Simulation summary

At the rev-vdW-DF2 level, the band of the C-H stretch of CH bonded to two C and Pt (2 modes per cell) at the reacting site after the step Pt(MeCp)Me3 → C9H15Pt* + H* (Pt(MeCp)Me3 dissociates at a C-H bond of the ring's methyl) on pristine Ir(111) slab (slab model with a cell area of 1.0 nm²) (remark: such values missed their lab check in r2SCAN+rVV10; the product may have lower forms) shows a harmonic wavenumber (intensity-weighted mean) of 3130 cm-1. According to HISS, an Y substitutional on Sn in rutile stannic oxide [P4_2/mnm] (total magnetic moment 2 μB for q = +1 and 1 μB for q = 0) (remark: such values missed their lab check) has an emission width at 0 K (electron capture at charge +1) of 0.54 eV. According to r2SCAN+rVV10, FE BaTiO3 (tetragonal, P4mm, (001) orientation) between the O-terminated (110) faces of two IrO2 electrodes shorted together (11 cation planes thick, ending in BaO, rutile IrO2 strained to fit the film, single domain) (remark: not checked against measurements) has a lower principal strain of the electrode to fit the film (positive if tensile) of -1.3 % and a higher principal strain of the electrode to fit the film (positive if tensile) of -1.3 %. According to r2SCAN, an added N atom (bonded to 2 Si at 1.64 to 1.67 Å and 1 Ti at 1.98 Å; 1.9 Å into the amorphous SiO2 from the electrode's outer plane) at N on O's site (1.9 Å into the amorphous SiO2 from the electrode's outer plane) in a stack of amorphous SiO2 between TiN(001) electrodes with 1.7 more O per nm² (remark: one small model of the interface) has a Bader charge of N (ground state) of -2.20 e and a gain of electrons on the atom with a core hole (in the bands within about 1 eV of the Fermi level) of -0.01. According to PBEsol on HSE06 geometries, Ga on Zr's site next to Ga on Zr's site in monoclinic ZrO2 [P21/c] (charge -1, spin 1/2, about C1 symmetry, nucleus: O with 1 Ga at 1.91 Å and 2 Zr at 2.10 to 2.13 Å, 2.77 Å from the atom with the most spin) (remark: this charge is never the stable one) has an isotropic ¹⁷O hyperfine coupling a of -2.55 MHz, an axial ¹⁷O hyperfine coupling b (A∥ = a + 2b) of -3.98 MHz, a quadrupole coupling eQVzz/h of ¹⁷O of -3.26 MHz and a net spin on the atom (in its Voronoi cell) of 0.022 electrons. At the RPBE on rescaled r2SCAN geometries level, a freestanding NW (wire axis ∥ [10-10], D = 0.74 nm) of trigonal Ni2Al3 [P-3m1] (wire stoichiometry Al14Ni8, 22 atoms in the 1D unit cell, temperature 300 K, axial current flow) (remark: not checked against measurements; partly reconstructed from the ideal cut; a lower structure may have been missed; gapped, so only thermal carriers conduct and the value is very unsure) shows a ballistic conductance of 0.734 G₀, a ballistic conductance per cross-sectional area of 0.128 ×10¹⁵ S/m², a ratio to the bulk's ballistic conductance per area of 0.220 and a ratio to the bulk's conductivity (at the same constant relaxation time) of 0.0668. At the ωB97M-V/SMD//B3LYP-D4 level, the splitting of the silicon–oxygen bond in Si(OH)2F-OH by an F⁻ ion in water (plus 3 explicit H2O, etchant conc. 1 M, proceeding associatively) (remark: this method missed its lab check) shows a gas-phase electronic part of the Gibbs energy barrier at 25 °C of -77.8 kJ/mol, a continuum solvation part of the Gibbs energy barrier at 25 °C of 75.2 kJ/mol, a zero-point part of the Gibbs energy barrier at 25 °C of 13.3 kJ/mol, a thermal enthalpy part of the Gibbs energy barrier at 25 °C of -9.1 kJ/mol and an entropic (-TΔS) part of the Gibbs energy barrier at 25 °C of 73.1 kJ/mol. At the LAK on r2SCAN geometries level, an O atom (bonded to 2 Ga and 1 Zn; 3.21 Å from the defect) at an O vacancy holding two H (charge +2; as one H on metal and a hydroxyl; the missing O was bonded to 2 Ga and 1 Zn; nearest metals Ga at 1.6 Å, Zn at 2.7 Å, Ga at 2.8 Å, Ga at 2.8 Å and Ga at 3.1 Å) in amorphous 1:2:1 indium-gallium-zinc oxide (remark: such values missed their lab check; a learned potential made the glass) shows a quadrupole coupling C_Q of ¹⁷O of 5.24 MHz. According to PBEsol on r2SCAN geometries, K diffusion by exchange with a vacancy in cubic titanium monocarbide [Fm-3m] (Ti-substitutional, in a pair with V_Ti, rich limits at Δμ_i = 0 or zero vacancy formation energy, whichever is reached first, without other compounds) (remark: the same calculation in r2SCAN missed its lab check; an upper bound; a lower path may be missing; diffusion in real samples may be far faster) has an activation energy of diffusion with equilibrium vacancies (Ti-rich) of 5.75 eV and an activation energy of diffusion with equilibrium vacancies (C-rich) of 5.08 eV. According to harmonic transition-state theory on optB88-vdW//rev-vdW-DF2, CH3CH2I* → CH2CH2I* + H* on Ru(0001) precovered with 9.8 O/nm² (periodic surface cell of 1.02 square nanometres) (remark: the same calculation in rev-vdW-DF2 missed its lab check on clean surfaces' barriers; the barrier may be too high, as the path starts above the reactants' lowest state; any barrier to entering the layer is left out) has a log10 of the reaction probability per collision from the gas (300 °C, if the layer doesn't block it) of -4.6. At the transition-state theory on r2SCAN+rVV10 level, the reaction OH* + tBuOH → OtBu* + H2O (surface group's replacement) on hydroxylated monoclinic HfO2 (-111) with terminal and bridging OH densities of 2.3 and 2.3 nm⁻² respectively (computational cell spanning 1.31 nm^2) (remark: not checked against measurements; a lower path may exist; the barrier may be largely the molecule's release from another site; the products lie above the transition state) shows a log10 of the rate constant of crossing the barrier in s⁻¹ (from the adsorbed state, 100 °C) of 8.4, a log10 of the rate constant of crossing the barrier in s⁻¹ (from the adsorbed state, 200 °C) of 9.4, a log10 of the rate constant of crossing the barrier in s⁻¹ (from the adsorbed state, 300 °C) of 10.1 and a log10 of the rate constant of crossing the barrier in s⁻¹ (from the adsorbed state, 400 °C) of 10.5. At the HSE06 on r2SCAN geometries level, an O atom (bonded to 1 Ga and 2 Zn; 2.83 Å from the defect) at an O vacancy holding one H (charge -1; as H on metal; the missing O was bonded to 2 Ga and 2 Zn; nearest metals Ga at 1.6 Å, Zn at 1.7 Å, Zn at 2.0 Å, Ga at 2.5 Å and Zn at 3.4 Å) in amorphous InGaZnO4 quenched at 3 K/ps (remark: such values missed their lab check; a learned potential made the glass; it may ionize in a larger cell; metals trap two of the electrons, and in HSE06 such forms are almost never as stable as charge +1) shows a quadrupole coupling C_Q of ¹⁷O of 4.52 MHz. At the r2SCAN+rVV10 level, Mn5 on S-deficient monolayer MoS2 (freestanding, one S vacancy per 16 top S sites) (lowest-energy geometry found, no chemical reaction with the support) (remark: this method missed its lab check; rests on an intact structure that is metastable against reacting with the surface; the flat form isn't level) shows a binding energy per atom against free atoms (positive if bound) of 2.34 eV. At the optB88-vdW//rev-vdW-DF2 level, SiHCl3 adsorbed on Ru/Si-terminated CsCl-type RuSi(110) precovered with 16.5 Ru per nm² (periodic surface cell of 0.97 square nanometres) (remark: the same calculation in rev-vdW-DF2 missed its lab check on clean surfaces; the program warned about an electronic state; an adsorbed state may be short-lived; it may split as it lands) shows an adsorption energy (negative if bound) of -0.74 eV. According to LAK on r2SCAN geometries, F-43m SiGe with [Mg_Ge] = 1.5×10²¹ cm⁻³ (6.25% of Ge sites) (neutral dopants arranged periodically in an ordered alloy, fixed undoped r2SCAN cell, without spin-orbit interaction) (remark: not checked against measurements) has a Fermi level below the valence band edge (undoped host with as many holes in rigid bands) of 0.660 eV and a density of states at the Fermi level (undoped host with as many holes in rigid bands) of 7.8e+21 per eV per cm³. At the r2SCAN on r2SCAN+rVV10 geometries level, intact adsorbed HfCp(NMe2)3 on clean GaAs(110) surface (surface coverage 0.74 nm⁻²) shows a shift of the vacuum level by the adsorbate (relative to the adsorbate-free surface) of -1.16 eV.